DFT results

## monoclinic Ba15 Cd1 O48 Ti4 Zr12 (space group Cm, #8)
r2SCANh results
computed band gap with spin-orbit coupling: 4.04 eV
density: 6.16 g/cm³
energy above competing phases: 25 meV/atom